DFT-PBEsol gives TaGe2Sb in R3m a crystallographic density D$_{x}$ of 9.220 g/cm3, an average nearest-neighbor distance ⟨d$_{NN}$⟩ of 2.635 Å, a lattice parameter a of 3.672 Å, a unit cell dimension c of 20.73 Å and an average distance from the Ta site to its 7 nearest neighbors of 2.760 Å.
DFT-PBE gives orthorhombic Mo$_{2}$TaCN$_{2}$ in No. 38 a D(E) averaged from about 0.2 eV below to about 0.2 eV above E$_{F}$ of 0.373 states/eV per atom.
DFT-PBE gives tetragonal Sn$_{2}$PbBaO$_{6}$ in No. 123 (+1% uniaxial strain along [001], other dimensions held) an energy difference ΔE with respect to the unstrained lattice of 0.994 meV/atom and a uniaxial stress σ (positive in tension) of 2.450 GPa.
PBEsol0 predicts that SiGe in P3m1 (+1.6% biaxial strain in the (0001) plane, other dimensions held) has a calculated smallest direct gap of 1.442 eV.